First-principles data

[r²SCAN] AlCr3Nb2 (R-3m): net magnetization = 0.0 μ_B/atom
[r2SCAN+rVV10] CeK2PaS4 (P2/m): net magnetization = 0.0 μ_B/atom